First-principles data

* ordered Mg0.2Hg0.4Zn0.4Te (space group I-4m2, no. 119): HSE06 lattice parameter a 4.498 Å, unit-cell parameter c 32.05 Å, theoretical density 6.117 g/cm3, mean distance to the closest neighbouring atom 2.738 Å
* Sc3NiCu2 (space group Cmmm), at 2 GPa: r²SCAN lattice parameter a 4.514 Å, length of lattice vector b 13.49 Å, unit-cell parameter c 3.188 Å, theoretical density 5.487 g/cm3, mean distance to the closest neighbouring atom 2.733 Å, smallest first-neighbour distance of nickel 2.710 Å